{"compound": "TiV2C2", "system": "slab cut parallel to the (11-20) plane, thickness ≈ 7 Å, indices referred to the ordered cell, Cr substituted for the outermost Ti", "method": "DFT (r2SCAN)", "remark": "doubtful", "work function [eV]": 4.00}
{"compound": "WRuO4", "space_group": "Cmmm", "system": "(100) surface, 13.5 Å film", "method": "rev-vdW-DF2", "work function [eV]": 5.93}
{"compound": "(110) Hf2TaAu surface", "space_group": "P4/mmm", "system": "4.7 Å thick", "method": "hybrid DFT (HSE06)", "work function [eV]": 4.09}
{"compound": "CoCr2Te4", "system": "(001) film, about 12 Å thick (on the ordered crystal's own axes)", "method": "DFT (r2SCAN)", "work function [eV]": 4.76}
{"compound": "(110) Ba2LaAu surface", "space_group": "P4mm", "system": "5.5 Å thick", "method": "hybrid DFT (HSE06)", "work function [eV]": 2.34}
{"compound": "(100) La8Al2Ge surface", "space_group": "C2/m", "system": "8.8 Å thick", "method": "hybrid DFT (HSE06)", "work function [eV]": 2.69}
{"compound": "(101) CeCoSb2 surface", "space_group": "P4/nmm", "system": "11.8 Å thick", "method": "GAM", "remark": "doubtful", "work function [eV]": 4.16}
{"compound": "Mg3La3IrPd2", "space_group": "P-62m", "system": "(10-10) surface, 6.5 Å film", "method": "DFT (r2SCAN)", "work function [eV]": 2.88}
{"compound": "(001) FeAs4 surface", "space_group": "C2/m", "system": "9.3 Å thick", "method": "DFT (r2SCAN)", "work function [eV]": 4.98}
{"compound": "(010) Sc5ZrRh6 surface", "space_group": "Cmmm", "system": "20.2 Å thick", "method": "v2-sregTM", "work function [eV]": 4.01}
{"compound": "Hf3Ta2Se10", "space_group": "C2/m", "system": "two-dimensional structure, 1-layer slab", "method": "optB88-vdW", "work function [eV]": 5.41}
{"compound": "(010) PtAl3 surface", "space_group": "Pnma", "system": "11.5 Å thick", "method": "r2SCAN+rVV10", "work function [eV]": 3.92}
{"compound": "(11-20) MgNi4P2 surface", "space_group": "R-3m", "system": "3.8 Å thick", "method": "DFT (r2SCAN)", "work function [eV]": 4.39}
{"compound": "(101) W4Pt5Cu surface", "space_group": "P4/mmm", "system": "10.8 Å thick", "method": "DFT (r2SCAN)", "work function [eV]": 4.80}
{"compound": "(100) Hf2Rh2Au surface", "space_group": "P4/mbm", "system": "11.0 Å thick", "method": "optB86b-vdW", "work function [eV]": 4.04}
{"compound": "(0001) VSn2 surface", "space_group": "P6_222", "system": "12.1 Å thick", "method": "DFT-PBEsol", "remark": "doubtful", "work function [eV]": 4.21}
{"compound": "Ag4Zn", "space_group": "C2/m", "system": "(100) surface, 9.5 Å film", "method": "DFT (r2SCAN)", "work function [eV]": 3.97}
{"compound": "(100) Ti2Mo3Si3 surface", "space_group": "Ibam", "system": "9.6 Å thick", "method": "vdW-DF3-opt1", "work function [eV]": 4.13}
{"compound": "(110) Ir4Co surface", "space_group": "I4/m", "system": "8.4 Å thick", "method": "PBEsol+SOC", "work function [eV]": 5.21}
{"compound": "Mg2Ga", "space_group": "R32", "system": "(10-10) surface, 7.7 Å film", "method": "hybrid DFT (HSE06)", "work function [eV]": 3.39}
{"compound": "(10-10) LaPdCd surface", "space_group": "P-62m", "system": "19.8 Å thick", "method": "vdW-DF-cx", "work function [eV]": 2.41}
{"compound": "(010) AgCu3Au4Sn4 surface", "space_group": "C2/m", "system": "13.1 Å thick", "method": "r2SCAN+D3(BJ)-ATM", "remark": "doubtful: the k-mesh, or the interpolation on it, may be too coarse", "work function [eV]": 4.65}
{"compound": "(100) ZrMoO4 surface", "space_group": "Cmmm", "system": "10.0 Å thick", "method": "HISS", "remark": "doubtful: this k-mesh is coarse for a metal", "work function [eV]": 5.42}
{"compound": "Sr2MgAg", "space_group": "P4/mmm", "system": "(110) surface, 8.3 Å film", "method": "HSE03+SOC", "work function [eV]": 2.59}